| formula | system | theory | remark | result |
|---|---|---|---|---|
| Si(001)/NiSi(010) heterointerface with Se atoms occupying Si sites | sheet concentration of 0.84×10¹⁴ atoms/cm² | r²SCAN | an idealized interface; this method failed its lab check | dopant segregation energy (interface minus Si bulk) -1.17 eV; interfacial segregation energy relative to bulk NiSi -1.08 eV; change in n-type Schottky barrier height (doped − undoped) -0.08 eV |
| Se substituting for Si at the type-A NiSi2(111)/Si(111) interface | sheet concentration of 0.49×10¹⁴ atoms/cm² | r²SCAN | an idealized interface; this method failed its lab check | dopant segregation energy (interface minus Si bulk) -1.11 eV; interfacial segregation energy relative to bulk NiSi2 -1.21 eV; change in n-type Schottky barrier height (doped − undoped) -0.07 eV |
| Pb in place of Si at the interface of GaP on Si(001) | 0.84×10¹⁴ per cm² | r²SCAN | - | dopant segregation energy (interface minus Si bulk) -0.08 eV; change in the band discontinuities (GaP minus silicon) 0.06 eV |
| interstitial Cl at the Si/Si0.75Ge0.25(001) interface | sheet concentration of 1.66×10¹⁴ atoms/cm² | r²SCAN | the alloy is an ordered stand-in | interfacial segregation energy relative to bulk Si0.75Ge0.25 -0.05 eV; dopant segregation energy (interface minus Si bulk) -0.03 eV; partitioning energy (bulk Si minus bulk Si0.75Ge0.25) -0.02 eV |
| As in place of Si at the interface of CoSi2(110) on Si(110) | 1.59×10¹⁴ per cm² | r²SCAN | the contact is strongly strained; an idealized interface; this method failed its lab check | dopant segregation energy (interface minus Si bulk) -0.56 eV; interfacial segregation energy relative to bulk CoSi2 -0.71 eV; solute partitioning energy from silicon into CoSi2 0.15 eV |
| Si(111)/PtSi(110) heterointerface with In atoms occupying Si sites | sheet concentration of 1.3×10¹⁴ atoms/cm² | HSE06 | an idealized interface; the same calculation in r2SCAN failed its lab check | dopant segregation energy (interface minus Si bulk) -2.20 eV; interfacial segregation energy relative to bulk PtSi -0.92 eV; solute partitioning energy from silicon into PtSi -1.28 eV; change in n-type Schottky barrier height (doped − undoped) 0.09 eV |
| C substituting for Ge or Si at the SiO2/Si0.75Ge0.25(001) interface | sheet concentration of 1.66×10¹⁴ atoms/cm² | r²SCAN | an idealized interface; this method failed its lab check | interfacial segregation energy relative to bulk Si0.75Ge0.25 -0.95 eV; upward shift of the SiO2 band edges relative to those of Si0.75Ge0.25 caused by the dopant 0.01 eV |
| interstitially incorporated Cl at the boundary between C49-TiSi2(010) and the Si(001) substrate | sheet concentration of 1.69×10¹⁴ atoms/cm² | HSE06 | another sort of site lies lower; the contact is strongly strained; a lone dopant may differ; an idealized interface; the same calculation in r2SCAN failed its lab check | dopant segregation energy (interface minus Si bulk) -3.17 eV; segregation energy referenced to the C49-TiSi2 interior (negative favours the interface) -6.99 eV; partitioning energy of the impurity between C49-TiSi2 and Si, referenced to bulk Si 3.81 eV |
| O interstitial at the Er3Si5(11-21)/Si(001) interface | sheet concentration of 1.69×10¹⁴ atoms/cm² | r²SCAN | an idealized interface; this method failed its lab check | dopant segregation energy (interface minus Si bulk) -1.87 eV; interfacial segregation energy relative to bulk Er3Si5 -0.85 eV; solute partitioning energy from silicon into Er3Si5 -1.02 eV; change in n-type Schottky barrier height (doped − undoped) -0.27 eV |
| Ge(001)/NiGe(010) heterointerface with Ga atoms occupying Ge sites | sheet concentration of 1.55×10¹⁴ atoms/cm² | HSE06 | an idealized interface; the same calculation in r2SCAN failed its lab check | dopant segregation energy (interface minus Ge bulk) -0.80 eV; interfacial segregation energy relative to bulk NiGe -0.14 eV; solute partitioning energy from germanium into NiGe -0.66 eV |
| Sb in place of Si at the interface of PtSi(110) on Si(111) | 0.65×10¹⁴ per cm² | r²SCAN | an idealized interface; this method failed its lab check | dopant segregation energy (interface minus Si bulk) -1.06 eV; interfacial segregation energy relative to bulk PtSi -1.60 eV; change in n-type Schottky barrier height (doped − undoped) -0.05 eV |
| Si_Ge at the GeO2/Ge(111) heterointerface | sheet concentration of 1.79×10¹⁴ atoms/cm² | HSE06 | an idealized interface; this method failed its lab check | dopant segregation energy (interface minus Ge bulk) -3.70 eV; upward shift of the GeO2 band edges relative to germanium caused by the dopant 0.11 eV |
| H (interstitial) at the boundary between the Si0.5Ge0.5 layer and the underlying Si(001) | sheet concentration of 1.69×10¹⁴ atoms/cm² | r²SCAN | the alloy is an ordered stand-in | dopant segregation energy (interface minus Si bulk) 0.00 eV; interfacial segregation energy relative to bulk Si0.5Ge0.5 -0.10 eV; solute partitioning energy from silicon into Si0.5Ge0.5 0.10 eV |
| P occupying the Si site at the SiO2/Si(111) boundary, abrupt model | sheet concentration of 1.95×10¹⁴ atoms/cm² | r²SCAN | an idealized interface; this method failed its lab check | dopant segregation energy (interface minus Si bulk) -0.28 eV |
| interstitial Cu at the Ge/Si(111) interface | sheet concentration of 1.95×10¹⁴ atoms/cm² | r²SCAN | another sort of site lies lower | dopant segregation energy (interface minus Si bulk) 0.01 eV; dopant segregation energy (interface minus Ge bulk) -0.59 eV; solute energy difference (germanium interior minus silicon interior) 0.60 eV |
| substitutional Sb on the Si site at the C49-TiSi2(010)/Si(001) interface | sheet concentration of 1.69×10¹⁴ atoms/cm² | HSE06 | the contact is strongly strained; the reference site may not be converged; a lone dopant may differ; an idealized interface; the same calculation in r2SCAN failed its lab check | dopant segregation energy (interface minus Si bulk) -1.15 eV; segregation energy referenced to the C49-TiSi2 interior (negative favours the interface) -1.99 eV; partitioning energy of the impurity between C49-TiSi2 and Si, referenced to bulk Si 0.84 eV |
| Sc-for-Ti substitution at the C49-TiSi2(021)//Si(110) interface | sheet concentration of 1.19×10¹⁴ atoms/cm² | HSE06 | the contact is strongly strained; an idealized interface; the same calculation in r2SCAN failed its lab check | segregation energy referenced to the C49-TiSi2 interior (negative favours the interface) -0.88 eV |
| Cl interstitial at the MoSi2(110)/Si(111) interface | sheet concentration of 0.49×10¹⁴ atoms/cm² | r²SCAN | another sort of site lies lower; a nearly equal site gives another shift; the contact is strongly strained; an idealized interface; this method failed its lab check | dopant segregation energy (interface minus Si bulk) -2.92 eV |
| Si(001)/ZrSi2(010) heterointerface with Al atoms occupying Si sites | sheet concentration of 0.42×10¹⁴ atoms/cm² | r²SCAN | the contact is strongly strained; an idealized interface; this method failed its lab check | dopant segregation energy (interface minus Si bulk) -1.11 eV; interfacial segregation energy relative to bulk ZrSi2 -0.03 eV |
| Sn substituting for Ge or Si at the interface of Ge grown on Si0.25Ge0.75(001) | sheet concentration of 1.59×10¹⁴ atoms/cm² | HSE06 | the alloy is an ordered stand-in | interfacial segregation energy relative to bulk Si0.25Ge0.75 -0.01 eV; dopant segregation energy (interface minus Ge bulk) -0.01 eV; partitioning energy (bulk Ge minus bulk Si0.25Ge0.75) 0.00 eV; band offset shift (Ge − Si0.25Ge0.75) 0.00 eV |
| Ge_Ga at the Au(001)/β-Ga2O3(100) interface | sheet concentration of 2.83×10¹⁴ atoms/cm² | HSE06 | a lone dopant may differ; an idealized interface; the same calculation in r2SCAN failed its lab check on Si and Ge | interface segregation energy, referenced to the dopant in bulk β-Ga2O3 -0.56 eV; change in n-type Schottky barrier height (doped − undoped) 0.16 eV |
| scandium substitution for titanium at the TiSi(111)/Si(001) interface | sheet concentration of 1.12×10¹⁴ atoms/cm² | HSE06 | an idealized interface; the same calculation in r2SCAN failed its lab check | interfacial segregation energy relative to bulk TiSi -0.74 eV; change in n-type Schottky barrier height (doped − undoped) 0.02 eV |
| gold contact on GaAs, Au(001)/GaAs(001), with tin on the gallium site at the interface | sheet concentration of 1.56×10¹⁴ atoms/cm² | HSE06 | the reference site may not be converged; a lone dopant may differ; an idealized interface; the same calculation in r2SCAN failed its lab check on Si and Ge | interfacial segregation energy relative to bulk GaAs -1.36 eV |
| H_i at the SiO2/Si0.5Ge0.5(001) heterointerface | sheet concentration of 1.62×10¹⁴ atoms/cm² | HSE06 | another sort of site lies lower; a nearly equal site gives another shift; an idealized interface; this method failed its lab check | interfacial segregation energy relative to bulk Si0.5Ge0.5 -0.36 eV; upward shift of the SiO2 band edges relative to those of Si0.5Ge0.5 caused by the dopant -0.13 eV |
| substitutional Zn on Ge or Si sites at the Si0.75Ge0.25/Si(110) interface | sheet concentration of 1.19×10¹⁴ atoms/cm² | r²SCAN | the alloy is an ordered stand-in | dopant segregation energy (interface minus Si bulk) -0.21 eV; interfacial segregation energy relative to bulk Si0.75Ge0.25 0.04 eV; solute partitioning energy from silicon into Si0.75Ge0.25 -0.24 eV |
| substitutional S on Ge or Si sites at the Si0.75Ge0.25/Si(001) interface | sheet concentration of 1.69×10¹⁴ atoms/cm² | r²SCAN | the alloy is an ordered stand-in | dopant segregation energy (interface minus Si bulk) -0.06 eV; interfacial segregation energy relative to bulk Si0.75Ge0.25 0.01 eV; solute partitioning energy from silicon into Si0.75Ge0.25 -0.08 eV |
| O as an interstitial at the interface of ScSi(010) on Si(001) | 1.69×10¹⁴ per cm² | r²SCAN | an idealized interface; this method failed its lab check | dopant segregation energy (interface minus Si bulk) -1.24 eV; interfacial segregation energy relative to bulk ScSi -0.05 eV; solute partitioning energy from silicon into ScSi -1.19 eV |
| gold contact on GaAs, Au(001)/GaAs(001), with silicon on the gallium site at the interface | sheet concentration of 0.78×10¹⁴ atoms/cm² | r²SCAN | the reference site may not be converged; an idealized interface; this method failed its lab check on Si and Ge | interfacial segregation energy relative to bulk GaAs -0.87 eV |
| Cl as an interstitial at the interface of SiO2 on Si(001), model with a dimer | 0.84×10¹⁴ per cm² | r²SCAN | an idealized interface; this method failed its lab check | dopant segregation energy (interface minus Si bulk) -2.56 eV; upward shift of the SiO2 band edges relative to silicon caused by the dopant -0.09 eV |
| Si(001)/TiSi(111) heterointerface with Sb atoms occupying Si sites | sheet concentration of 1.12×10¹⁴ atoms/cm² | HSE06 | the reference site may not be converged; an idealized interface; the same calculation in r2SCAN failed its lab check | dopant segregation energy (interface minus Si bulk) -0.90 eV; interfacial segregation energy relative to bulk TiSi -1.59 eV; solute partitioning energy from silicon into TiSi 0.70 eV |
| Zr in place of Co at the interface of CoSi2(001) on Si(001), with half a plane of Co | 0.84×10¹⁴ per cm² | r²SCAN | another sort of site lies lower; the contact is strongly strained; an idealized interface; this method failed its lab check | interfacial segregation energy relative to bulk CoSi2 -2.43 eV |
| Ge(001)/NiGe(010) heterointerface with Se atoms occupying Ge sites | sheet concentration of 1.55×10¹⁴ atoms/cm² | HSE06 | the reference site may not be converged; an idealized interface; the same calculation in r2SCAN failed its lab check | dopant segregation energy (interface minus Ge bulk) -1.61 eV; interfacial segregation energy relative to bulk NiGe -0.74 eV; solute partitioning energy from germanium into NiGe -0.88 eV |